Calculated properties

the reaction MoO2I2* → MoOI2* + O* on Mo(321) precovered with 5.4 Si per nm² (1.11 nm² cell) was studied in harmonic transition-state theory on rev-vdW-DF2 (remark: this method missed its lab check on clean surfaces' barriers; may be too fast, as any rise to the separated fragments isn't counted), where its base-10 logarithm of the reactive sticking coefficient at 300 °C equals 0.0. cleavage of Ni(CH2CHCH2)2* into Ni(CH2CHCH2)(CH2CHCH)* + H* on a NiSi2(111) slab terminated by Si and pre-covered by 2.6 N(CH3)2 per nm² (slab area 1.15 × 10⁻¹⁴ cm² per cell) was studied in harmonic transition-state theory on RPBE//rev-vdW-DF2 (remark: may be too fast, as any rise to the separated fragments isn't counted), where its log10(s_r) at 300 °C, with s_r the reactive sticking coefficient without blocking by the layer equals -18.1. the reaction Rh(acac)(cod)* → Rh(cod)* + acac* on Rh(211) precovered with 5.6 Al per nm² (1.78 nm² cell, acac: acetylacetonate, cod: 1,5-cyclooctadiene) was studied in harmonic transition-state theory on r2SCAN+rVV10//rev-vdW-DF2 (remark: the same calculation in rev-vdW-DF2 missed its lab check on clean surfaces' barriers; no saddle was found on the path; the slab's lower magnetic state isn't used; may be too fast, as any rise to the separated fragments isn't counted), where its base-10 logarithm of the reactive sticking coefficient at 300 °C equals 0.0. the reaction SiCl4* → SiCl3* + Cl* on Co/Si-terminated CoSi(100) precovered with 6.8 Cl per nm² (1.17 nm² cell) was studied in harmonic transition-state theory on RPBE//rev-vdW-DF2 (remark: the surface itself rearranges; the layer rearranges into a higher form than its reference, and a lower one may exist; DFT didn't follow the whole path; may be too fast, as any rise to the separated fragments isn't counted), where its log10(s_r) at 300 °C, with s_r the reactive sticking coefficient without blocking by the layer equals -36.1. the reaction Ru(C2H5)Cp(CO)2* → Ru(cyclo[CCHCHCHCH])(C2H5)(CO)2* + H* on Ru(0001) precovered with 5.0 C2H5 per nm² (slab area 1.59 × 10⁻¹⁴ cm² per cell) was studied in harmonic transition-state theory on r2SCAN+rVV10//rev-vdW-DF2 (remark: the same calculation in rev-vdW-DF2 missed its lab check on clean surfaces' barriers; the layer rearranges into a higher form than its reference, and a lower one may exist; the search may have missed a lower arrangement of the layer; any barrier to entering the layer is left out; may be too fast, as any rise to the separated fragments isn't counted), where its log10(s_r) at 300 °C, with s_r the reactive sticking coefficient without blocking by the layer equals 0.0. Within harmonic transition-state theory on optB88-vdW//rev-vdW-DF2, the reaction Cu(hfac)(cod)* → Cu(cyclo[CH2CH2CHCHCH2CHCHCH])(hfac)* + H* on Al-terminated θ-CuAl2(001) precovered with 21.9 Cu per nm² (1.83 nm² cell, cod: 1,5-cyclooctadiene, hfac: hexafluoroacetylacetonate) (remark: the same calculation in rev-vdW-DF2 missed its lab check on clean surfaces' barriers; the barrier may be far too high, as the path may not begin at the reactant's lowest pose; counts from the reactant's rearranged layer; the top may be too high, as its layer is in a higher form than the reactant's; the layer is metastable; may be too fast, as any rise to the separated fragments isn't counted) is found to have a base-10 logarithm of the reactive sticking coefficient at 300 °C of 0.0. cleavage of Ni(CH2CHCH2)2* into Ni(CH2CHCH2)(CH2CHCH)* + H* on a δ-Ni2Si(100) slab (cell axes b < a < c) terminated by Ni and pre-covered by 4.8 I per nm² (slab area 1.05 × 10⁻¹⁴ cm² per cell) was studied in harmonic transition-state theory on r2SCAN+rVV10//rev-vdW-DF2 (remark: the same calculation in rev-vdW-DF2 missed its lab check on clean surfaces' barriers; may be too fast, as any rise to the separated fragments isn't counted), where its log10(s_r) at 300 °C, with s_r the reactive sticking coefficient without blocking by the layer equals -1.6. the reaction Ru(chd)(CO)3* → Ru(cyclo[CH2CHCHCHCHCH])(CO)3* + H* on Al-terminated RuAl(100) precovered with 14.9 Al per nm² (1.61 nm² cell, chd: 1,3-cyclohexadiene) was studied in harmonic transition-state theory on rev-vdW-DF2 (remark: this method missed its lab check on clean surfaces' barriers; the layer is metastable; may be too fast, as any rise to the separated fragments isn't counted), where its base-10 logarithm of the reactive sticking coefficient at 300 °C equals -9.8. the reaction SiCl3N(C(CH3)(NCH(CH3)2))(CH(CH3)2)* → iPr-amd* + SiCl3* on Ni/Si-terminated NiSi(010) (axes b < a < c) (iPr-amd: N,N'-diisopropylacetamidinate) was studied in harmonic transition-state theory on RPBE//rev-vdW-DF2 (remark: the path may rise further; may include a sideways shift of the top layer, which this method favours; only an estimate, as no saddle converged), where its base-10 logarithm of the reactive sticking coefficient at 300 °C equals -27.3. Within harmonic transition-state theory on rev-vdW-DF2, IrCl(CO)3* dissociation to Ir(CO)3* + Cl* on Zn/Ir(111) with 15.5 Zn atoms/nm² (slab area 1.03 × 10⁻¹⁴ cm² per cell) (remark: this method missed its lab check on clean surfaces' barriers; DFT didn't follow the whole path; may be too fast, as any rise to the separated fragments isn't counted) is found to have a base-10 logarithm of the reactive sticking coefficient at 300 °C of 0.0. cleavage of Nb(CH3)3Cl2* into Nb(CH3)3Cl* + Cl* on a NbSi2(10-12) slab terminated by Si and pre-covered by 6.5 CH3 per nm² (slab area 1.53 × 10⁻¹⁴ cm² per cell) was studied in harmonic transition-state theory on RPBE//rev-vdW-DF2 (remark: the barrier may be far too high, as the path may not begin at the reactant's lowest pose; the surface itself rearranges; the layer rearranges into a higher form than its reference, and a lower one may exist; may include a further rebuilding of the surface; no saddle was found on the path; may be too fast, as any rise to the separated fragments isn't counted), where its log10(s_r) at 300 °C, with s_r the reactive sticking coefficient without blocking by the layer equals -45.6. Within harmonic transition-state theory on RPBE//rev-vdW-DF2, the reaction RuF5* → RuF4* + F* on Ru/Si-terminated CsCl-type RuSi(110) precovered with 4.1 I per nm² (slab area 0.97 × 10⁻¹⁴ cm² per cell) (remark: the layer rearranges into a higher form than its reference, and a lower one may exist; no saddle, as the path falls straight to the products; may be too fast, as any rise to the separated fragments isn't counted) is found to have a log10(s_r) at 300 °C, with s_r the reactive sticking coefficient without blocking by the layer of 0.0.